First-principles data

orthorhombic hafnium(IV) oxide [Pca21], Ti-on-Hf substitution, charge -1, spin 1/2, about C1 symmetry, nucleus: Ti with 7 O at 2.03 to 2.39 Å, part of the defect and with the most spin by HSE06 hybrid DFT (remark: the electron may be partly the host's own) → Voronoi spin population of the atom 0.911 electrons, N_s↑ − N_s↓ in the atom's PAW sphere 0.005 electrons, local p-channel spin population (PAW-sphere projection) 0.007 electrons, integrated d spin density inside the atomic PAW sphere 0.877 electrons
3C-SiC [F-43m], Ni on Si's site, 3C polytype, charge 0, spin 1, about Cs symmetry, nucleus: Ni with 4 C at 1.95 to 1.96 Å, part of the defect and with the most spin by DD-PBE0 on HSE06 geometries → Voronoi spin population of the atom 1.107 electrons